First-principles data

Crystal & Space group & Theory & Film k at 365 nm & Real part of the film's complex refractive index at 365 nm \\
\hline
MgHfAl$_{4}$ & F$\bar{4}$3m & r2SCAN, with independent particles & 4.16 & 2.75 \\
Li2Au6In & P42/mnm & r2SCAN, with independent particles & 2.24 & 1.56 \\
Pd2Bi & I4/mmm & r2SCAN, with independent particles & 2.81 & 1.88 \\
Sb2O(SO4)(TeO3) & P-1 & r2SCAN with the gap of HSE06, with independent particles & 0.00 & 2.10 \\